First-principles data

## face-centered cubic palladium, +2.4% uniaxial strain along [110]
rSCAN results
density of states N(E) averaged over approximately E_F ± 0.2 eV: 2.134 states/eV per atom
average Fermi velocity: 2.956 10⁵ m/s
isotropically averaged Drude plasma energy: 7.354 eV
(ρλ)_avg over directions: 4.334 10⁻¹⁶ Ω m²
energy relative to the unstrained structure: 2.633 meV/atom
tension-positive uniaxial stress: 2.077 GPa
observed: unstrained Pd (Fm-3m): plasma energy = 6.5 eV (crystalline, Drude fit)